lutetium-doped HfO2 in the polar Pca2_1 phase, Lu on 6.25% of cation sites with compensating V_O on 1.56% of O sites, clamped to the polar phase's (111) plane at 0% biaxial strain, in its own lowest orientation, one quasi-random Hf30Lu2O63 cell | PBEsol (remark: not checked against measurements) | total energy difference with respect to the Pca2_1 ferroelectric film: 0.0 meV per formula unit
tetragonal (P42/nmc) HfO2 co-doped with 6.25 at.% La and 6.25 at.% Nb (cation basis), clamped to the polar phase's (001) plane at 0% biaxial strain, in its own lowest orientation, one quasi-random Hf28La2Nb2O64 cell | PBEsol (remark: the same calculation in r2SCAN+rVV10 missed its lab check; the tetragonal cell is distorted, and is tetragonal only on average) | total energy difference with respect to the Pca2_1 ferroelectric film: 38.7 meV per formula unit
antipolar orthorhombic (Pbca) Hf0.5Zr0.5O2 with Ti on 12.5% of the cation sites, clamped to the polar phase's (111) plane at +2% biaxial strain, in its own lowest orientation, one quasi-random Hf14Zr14Ti4O64 cell | PBEsol (remark: not checked against measurements) | total energy difference with respect to the Pca2_1 ferroelectric film: 9.4 meV per formula unit
barium-doped Hf0.5Zr0.5O2 in the polar Pca2_1 phase, Ba on 3.12% of cation sites with compensating V_O on 1.56% of O sites, clamped to the polar phase's (111) plane at -2% biaxial strain, in its own lowest orientation, one quasi-random Zr16Hf15BaO63 cell | r2SCAN (remark: not checked against measurements) | total energy difference with respect to the Pca2_1 ferroelectric film: 0.0 meV per formula unit
t-ZrO2 (P42/nmc) with 3.12% N on the anion sites and 1.56% compensating O vacancies (per O site), clamped to the polar phase's (001) plane at +2% biaxial strain, in its own lowest orientation, Zr32O61N2 cell | PBEsol (remark: the same calculation in r2SCAN+rVV10 missed its lab check; the tetragonal cell is distorted, and is tetragonal only on average) | total energy difference with respect to the Pca2_1 ferroelectric film: -27.9 meV per formula unit
Y-doped antipolar orthorhombic Pbca HfO2 with 6.25% Y on the cation sites and 1.56% charge-compensating O vacancies on the O sites, clamped to the polar phase's (001) plane at -3% biaxial strain, in its own lowest orientation, one quasi-random Hf30Y2O63 cell | r2SCAN (remark: not checked against measurements) | total energy difference with respect to the Pca2_1 ferroelectric film: -79.9 meV per formula unit
ZrO2 with the monoclinic P21/c structure, Ba acceptors on 6.25% of the cation sublattice, O-site vacancies (3.12%) providing charge compensation, clamped to the polar phase's (001) plane at +2% biaxial strain, in its own lowest orientation, one quasi-random Zr30Ba2O62 cell | PBEsol (remark: not checked against measurements) | total energy difference with respect to the Pca2_1 ferroelectric film: -38.4 meV per formula unit
Ba-doped antipolar orthorhombic Pbca HfO2 with 6.25% Ba on the cation sites and 3.12% charge-compensating O vacancies on the O sites, clamped to the polar phase's (001) plane at +2% biaxial strain, in its own lowest orientation, one quasi-random Hf30Ba2O62 cell | PBEsol (remark: not checked against measurements) | total energy difference with respect to the Pca2_1 ferroelectric film: -38.1 meV per formula unit
orthorhombic antipolar ZrO2 (space group No. 61, Pbca) containing tin on 6.25% of its cation sites, clamped to the polar phase's (111) plane at 0% biaxial strain, in its own lowest orientation, one quasi-random Zr30Sn2O64 cell | r2SCAN+rVV10 (remark: not checked against measurements) | total energy difference with respect to the Pca2_1 ferroelectric film: -11.5 meV per formula unit
ZrO2 in the tetragonal P42/nmc phase with 12.5% titanium substitution on the cation sublattice, clamped to the polar phase's (111) plane at +2% biaxial strain, in its own lowest orientation, one quasi-random Zr28Ti4O64 cell | r2SCAN (remark: the same calculation in r2SCAN+rVV10 missed its lab check; the polar phase is strongly distorted; the tetragonal cell is distorted, and is tetragonal only on average) | total energy difference with respect to the Pca2_1 ferroelectric film: -1.8 meV per formula unit
lanthanum-doped ZrO2 in the polar Pca2_1 phase, La on 6.25% of cation sites with compensating V_O on 1.56% of O sites, clamped to the polar phase's (001) plane at -1% biaxial strain, in its own lowest orientation, one quasi-random Zr30La2O63 cell | PBEsol (remark: not checked against measurements) | total energy difference with respect to the Pca2_1 ferroelectric film: 0.0 meV per formula unit
HfO2 with the monoclinic P21/c structure, Mg acceptors on 6.25% of the cation sublattice, O-site vacancies (3.12%) providing charge compensation, clamped to the polar phase's (111) plane at 0% biaxial strain, in its own lowest orientation, one quasi-random Hf30Mg2O62 cell | r2SCAN+rVV10 (remark: not checked against measurements; the monoclinic phase is strongly distorted) | total energy difference with respect to the Pca2_1 ferroelectric film: 35.4 meV per formula unit
ZrO2 in the tetragonal P42/nmc structure with Ga replacing 6.25% of the cations, charge-balanced by vacancies on 1.56% of the O sites, clamped to the polar phase's (001) plane at -1% biaxial strain, in its own lowest orientation, one quasi-random Zr30Ga2O63 cell | LDA (remark: the same calculation in r2SCAN+rVV10 missed its lab check) | total energy difference with respect to the Pca2_1 ferroelectric film: -20.7 meV per formula unit
Hf0.5Zr0.5O2 in the tetragonal P42/nmc structure with La replacing 12.5% of the cations, charge-balanced by vacancies on 3.12% of the O sites, clamped to the polar phase's (001) plane at 0% biaxial strain, in its own lowest orientation, one quasi-random Hf14Zr14La4O62 cell | LDA (remark: the same calculation in r2SCAN+rVV10 missed its lab check; the tetragonal cell is distorted, and is tetragonal only on average) | total energy difference with respect to the Pca2_1 ferroelectric film: -28.0 meV per formula unit
Gd-doped antipolar orthorhombic Pbca HfO2 with 6.25% Gd on the cation sites and 1.56% charge-compensating O vacancies on the O sites, clamped to the polar phase's (111) plane at -3% biaxial strain, in its own lowest orientation, one quasi-random Hf30Gd2O63 cell | r2SCAN (remark: not checked against measurements) | total energy difference with respect to the Pca2_1 ferroelectric film: -13.4 meV per formula unit
HfO2 with the monoclinic P21/c structure, La acceptors on 6.25% of the cation sublattice, O-site vacancies (1.56%) providing charge compensation, clamped to the polar phase's (001) plane at -3% biaxial strain, in its own lowest orientation, one quasi-random Hf30La2O63 cell | PBEsol (remark: not checked against measurements) | total energy difference with respect to the Pca2_1 ferroelectric film: -21.4 meV per formula unit
polar orthorhombic (Pca21) Hf0.5Zr0.5O2 with Zn on 3.12% of the cation sites and compensating vacancies on 1.56% of the O sites, clamped to the polar phase's (001) plane at +2% biaxial strain, in its own lowest orientation, one quasi-random Zr16Hf15ZnO63 cell | r2SCAN+rVV10 (remark: not checked against measurements) | total energy difference with respect to the Pca2_1 ferroelectric film: -14.7 meV per formula unit
gadolinium-doped Hf0.5Zr0.5O2 in the polar Pca2_1 phase, Gd on 12.5% of cation sites with compensating V_O on 3.12% of O sites, clamped to the polar phase's (111) plane at +2% biaxial strain, in its own lowest orientation, one quasi-random Hf14Zr14Gd4O62 cell | HSE06 on r2SCAN+rVV10 geometries (remark: not checked against measurements; the polar phase is strongly distorted; the best-oriented polar phase is strongly distorted) | total energy difference with respect to the Pca2_1 ferroelectric film: 0.0 meV per formula unit
HfO2 with the monoclinic P21/c structure, In acceptors on 6.25% of the cation sublattice, O-site vacancies (1.56%) providing charge compensation, clamped to the polar phase's (111) plane at +2% biaxial strain, in its own lowest orientation, one quasi-random Hf30In2O63 cell | PBEsol (remark: not checked against measurements) | total energy difference with respect to the Pca2_1 ferroelectric film: -17.3 meV per formula unit
monoclinic (P21/c) Hf0.5Zr0.5O2 with Lu on 6.25% of the cation sites and compensating vacancies on 1.56% of the O sites, clamped to the polar phase's (001) plane at +2% biaxial strain, in its own lowest orientation, one quasi-random Hf15Zr15Lu2O63 cell | r2SCAN (remark: not checked against measurements) | total energy difference with respect to the Pca2_1 ferroelectric film: -80.9 meV per formula unit
Er-doped antipolar orthorhombic Pbca HfO2 with 6.25% Er on the cation sites and 1.56% charge-compensating O vacancies on the O sites, clamped to the polar phase's (111) plane at +2% biaxial strain, in its own lowest orientation, one quasi-random Hf30Er2O63 cell | r2SCAN (remark: not checked against measurements) | total energy difference with respect to the Pca2_1 ferroelectric film: -7.7 meV per formula unit
ZrO2 in the tetragonal P42/nmc phase with 12.5% cerium substitution on the cation sublattice, clamped to the polar phase's (111) plane at -2% biaxial strain, in its own lowest orientation, one quasi-random Zr28Ce4O64 cell | PBEsol (remark: the same calculation in r2SCAN+rVV10 missed its lab check) | total energy difference with respect to the Pca2_1 ferroelectric film: -12.3 meV per formula unit
erbium-doped ZrO2 in the polar Pca2_1 phase, Er on 6.25% of cation sites with compensating V_O on 1.56% of O sites, clamped to the polar phase's (001) plane at 0% biaxial strain, in its own lowest orientation, one quasi-random Zr30Er2O63 cell | HSE06 on r2SCAN+rVV10 geometries (remark: not checked against measurements) | total energy difference with respect to the Pca2_1 ferroelectric film: 0.0 meV per formula unit
cerium-doped HfO2, orthorhombic, space group Pbcn (No. 60), 12.5% cation-site doping, clamped to the polar phase's (111) plane at +2% biaxial strain, in its own lowest orientation, one quasi-random Hf28Ce4O64 cell | HSE06 on r2SCAN+rVV10 geometries (remark: not checked against measurements) | total energy difference with respect to the Pca2_1 ferroelectric film: 1.9 meV per formula unit
ZrO2 with the monoclinic P21/c structure, Ga acceptors on 12.5% of the cation sublattice, O-site vacancies (3.12%) providing charge compensation, clamped to the polar phase's (111) plane at 0% biaxial strain, in its own lowest orientation, one quasi-random Zr28Ga4O62 cell | r2SCAN (remark: not checked against measurements; the polar phase is strongly distorted; the monoclinic phase is strongly distorted) | total energy difference with respect to the Pca2_1 ferroelectric film: 16.9 meV per formula unit
polar orthorhombic (Pca21) HfO2 with N on 3.12% of the anion sites and compensating vacancies on 1.56% of the O sites, clamped to the polar phase's (111) plane at -2% biaxial strain, in its own lowest orientation, Hf32O61N2 cell | PBEsol (remark: not checked against measurements) | total energy difference with respect to the Pca2_1 ferroelectric film: -0.1 meV per formula unit
polar o-HfO2 with 12.5% of the cations replaced by Ti, clamped to the polar phase's (001) plane at +2% biaxial strain, in its own lowest orientation, one quasi-random Hf28Ti4O64 cell | HSE06 on r2SCAN+rVV10 geometries (remark: not checked against measurements) | total energy difference with respect to the Pca2_1 ferroelectric film: -10.3 meV per formula unit
Hf0.5Zr0.5O2 with the monoclinic P21/c structure, Ga acceptors on 12.5% of the cation sublattice, O-site vacancies (3.12%) providing charge compensation, clamped to the polar phase's (111) plane at 0% biaxial strain, in its own lowest orientation, one quasi-random Hf14Zr14Ga4O62 cell | r2SCAN+rVV10 (remark: not checked against measurements; the monoclinic phase is strongly distorted) | total energy difference with respect to the Pca2_1 ferroelectric film: 25.2 meV per formula unit
Al-doped antipolar orthorhombic Pbca HfO2 with 12.5% Al on the cation sites and 3.12% charge-compensating O vacancies on the O sites, clamped to the polar phase's (111) plane at -2% biaxial strain, in its own lowest orientation, one quasi-random Hf28Al4O62 cell | HSE06 on r2SCAN+rVV10 geometries (remark: not checked against measurements; a more distorted form of the stress-free polar phase is lower) | total energy difference with respect to the Pca2_1 ferroelectric film: -20.8 meV per formula unit
polar o-HfO2 with 6.25% of the cations replaced by Sn, clamped to the polar phase's (111) plane at -2% biaxial strain, in its own lowest orientation, one quasi-random Hf30Sn2O64 cell | PBEsol (remark: not checked against measurements) | total energy difference with respect to the Pca2_1 ferroelectric film: -0.5 meV per formula unit
Ce-doped monoclinic ZrO2 (P21/c) with 6.25% of cation sites substituted, clamped to the polar phase's (111) plane at +1% biaxial strain, in its own lowest orientation, one quasi-random Zr30Ce2O64 cell | r2SCAN (remark: not checked against measurements) | total energy difference with respect to the Pca2_1 ferroelectric film: 26.8 meV per formula unit
monoclinic ZrO2 (P21/c) with uncompensated O vacancies on 3.12% of O sites, clamped to the polar phase's (111) plane at 0% biaxial strain, in its own lowest orientation, Zr32O62 cell | PBEsol (remark: not checked against measurements; the monoclinic phase is strongly distorted) | total energy difference with respect to the Pca2_1 ferroelectric film: 40.9 meV per formula unit